Ta3GeSi5 (Cm) by PET-OMat-S (machine-learned potential) → formation energy per atom -0.35 eV/atom
LiBPbO4 (I-4) by DFT-LDA (remark: doubtful: it includes the strain energy of another functional's geometry) → formation energy per atom -1.93 eV/atom
SnGe9 (R3m) by SCAN → formation energy per atom 0.03 eV/atom
Pb3Pd5 (Pbam) by PET-OMat-S (machine-learned potential) → formation energy per atom -0.21 eV/atom
InB2N3 (P6_3/mmc) by rev-vdW-DF2 → formation energy per atom 0.98 eV/atom
SnFe6LiGe3 (R3m) by DFT (PBEsol) → formation energy per atom -0.13 eV/atom
MoV2NbSe6 (R3) by DFT (PBE) (remark: doubtful: it includes the strain energy of another functional's geometry) → formation energy per atom -0.54 eV/atom
Zn5Se2Te3 (I-4m2) by PET-OMAD-S+D3(BJ) (machine-learned potential) → formation energy per atom -0.41 eV/atom
InS (R3m) by PBE+D3 → formation energy per atom -0.64 eV/atom [experiment: InS (Pnnm): formation enthalpy = -133.9 kJ/mol (298 K)]
Ni3Ag3Sn2 (R3m) by MACE-MPA-0 (machine-learned potential) → formation energy per atom 0.08 eV/atom
MoReSe4 (P-6m2) by r²SCAN+rVV10 (remark: doubtful: it includes the strain energy of another functional's geometry) → formation energy per atom -0.42 eV/atom
Zr2InSe3 (P-3m1) by DFT-LDA (remark: doubtful: it relaxed to a cell whose proportions differ from the given one's by over 8%) → formation energy per atom -1.09 eV/atom